formula	symmetry	case	method	remark	result
NiHf2S4	Cm	holes	HSE06+SOC	-	highest power factor normalised by the relaxation time at 300 K with a Seebeck coefficient of magnitude no less than 100 microvolts per K 5.8 ×10¹⁰ W/(m K² s); highest power factor normalised by the relaxation time at 600 K with a Seebeck coefficient of magnitude no less than 100 microvolts per K 23 ×10¹⁰ W/(m K² s)
Mg3Si9B36C	R3m	at 300 K	r2SCAN meta-GGA	-	a-axis lattice thermal conductivity of a single 100 nm grain 2.4 W m⁻¹ K⁻¹; lattice thermal conductivity along the b axis within a single 100 nm grain 2.4 W m⁻¹ K⁻¹; c-axis lattice thermal conductivity of a single 100 nm grain 1.9 W m⁻¹ K⁻¹
CdGeN₂	I-42d, no. 122	N interstitial (Nᵢ)	r2SCAN with HSE06 band edges	further charges may be stable	classical barrier ΔEb for non-radiative hole capture in the +1 charge state 0.12 eV
LaRuIrSi₂	I-4m2, no. 119	recoil-free γ-ray resonance absorption by iridium-193	r2SCAN meta-GGA	-	Ir Mössbauer ΔEQ 1.35 mm/s; Vzz(Ir) 8.76 ×10²¹ V/m²; EFG asymmetry (Ir) 0.00
Co₅Si	P4/mmm, no. 123	-	r2SCAN+SOC	-	orbital contribution to the Si magnetic moment with spins oriented along the c axis -0.002 Bohr magnetons; orbital magnetic moment of silicon with spins along the a axis -0.003 Bohr magnetons
Cs2Li2CoO4	P-1	-	r2SCAN+SOC	-	orbital magnetic moment of cobalt with spins along [1 −0.60 −0.96] 0.039 Bohr magnetons; orbital magnetic moment of cobalt with spins along [1 0.52 0.08] 0.038 Bohr magnetons
Cd2AsCl2	P21/c	Cl vacancy, site 4e at 0.42 0.2 0.92, in the growth that favours it most	r2SCAN+rVV10 with HSE06 band edges	-	formation energy E_f of the defect with charge -2 for a Fermi level at the top of the valence band 3.91 eV; formation energy E_f of the defect with charge -3 for a Fermi level at the top of the valence band 5.40 eV
Ni₆RhZn₂	C2/m, no. 12	-	r2SCAN+SOC	-	MAE density 0.25 MJ/m³; magnetocrystalline anisotropy (MCA) 0.023 meV per magnetic atom; magnetocrystalline anisotropy field μ₀H_A 1.5 T; magnetic hardness parameter κ 1.34; theoretical maximum energy product 34 kJ/m³
TiNbO4	I-4m2	-	r2SCAN+U	-	magnetization 0.13 T; spin polarization at the Fermi level 69 %
film of Bi (0001) on NaF (001) (rock salt structure)	-	-	r2SCAN+rVV10	-	interfacial spacing d 3.25 Å
PaRu₂Au	P4/mmm, no. 123	-	r2SCAN meta-GGA	-	magnitude of CQ(Au) 130 MHz; highest nuclear quadrupole resonance frequency of gold 65.0 MHz
LaOsN₃	P2₁/c, no. 14	-	r2SCAN meta-GGA	-	Vzz(Os) 27.0 ×10²¹ V/m²; EFG asymmetry (Os) 0.34